Computed values

## Ca4Mg4SeSTe6 (#6)
GGA-PBEsol results
remark: doubtful: the cell and its end members may not have kept one structure
energy of mixing from Mg8SeSTe6 and Ca8SeSTe6 in the Pm structure: 28.86 meV/atom